DFT results

Compound	Symmetry	System	Functional	Remark	Substitution energy E_sub [eV]
TaNb2W4Mo	Pmmm, orthorhombic	vanadium-for-niobium substitution, 1/8 substitution	PBEsol	-	0.07
InGaZnO4	R3m	B substituting for Ga, 1 in 4	PET-OMat-S (machine-learned potential)	-	1.06
Mg2Cd3S5	R-3m, rhombohedral	indium-for-cadmium substitution (In_{Cd}) (site 2 of 2), 1/9 substitution	HSE06	doubtful: it includes the strain energy of another functional's geometry	0.63
Mg9Si5	P63/m	Ni substituting for Si (site 2 of 3), 1 in 10	LDA	-	0.50
infinite-layer CaCuO2	-	nitrogen-for-oxygen substitution (N_{O}), 1/16 substitution	r²SCAN	-	4.63
Ir4Cu	I4/m	Ag substituting for Cu, 1 in 8	PBEsol	-	1.12
hcp Co	P63/mmc, hexagonal	substitutional aluminum (Al_{Co}), 1/36 substitution	LDA	doubtful: it includes the strain energy of another functional's geometry	-0.91
15R-ZnS	-	gold-for-zinc substitution (Au_{Zn}) (site 4 of 5), 1/15 substitution	HSE06	doubtful: it includes the strain energy of another functional's geometry	3.36
Na2NbF6	P42/mnm, tetragonal	antimony-for-niobium substitution (Sb_{Nb}), 1/4 substitution	OFR2	doubtful: it includes the strain energy of another functional's geometry	2.23
GeAs2Te4	R-3m, rhombohedral	manganese-for-germanium substitution (Mn_{Ge}), 1/4 substitution	SevenNet-0 (machine-learned potential)	doubtful: it includes the strain energy of another functional's geometry	-0.18
Hf5TiN6	P-6m2, hexagonal	tin-for-titanium substitution (Sn_{Ti}), 1/4 substitution	HSE06	-	6.93
B5N3P2	Imm2, orthorhombic	carbon-for-nitrogen substitution (C_{N}) (site 2 of 2), 1/21 substitution	vdW-DF-cx	doubtful: it includes the strain energy of another functional's geometry	1.70
Cu2HgSnS2Te2	Fmm2, orthorhombic	gallium-for-mercury substitution (Ga_{Hg}), 1/4 substitution	PBEsol	-	-0.47
KH2CoPO5	Pmn21	Si substituting for P, 1 in 4	r2SCAN+rVV10	-	0.24
Mg9LaY2	R-3m, rhombohedral	potassium-for-lanthanum substitution (K_{La}), 1/4 substitution	mBEEF	doubtful: it includes the strain energy of another functional's geometry	1.13
CuIn5	I4/mcm, tetragonal	iron-for-copper substitution (Fe_{Cu}), 1/4 substitution	PET-OMat-S (machine-learned potential)	-	0.48